## SnSe2 [I-42d]
r2SCAN and r2SCAN+rVV10 results
static dielectric constant: 11.1
experimental value: SnSe2 (P-3m1): static permittivity 10 (along c, infrared reflectivity)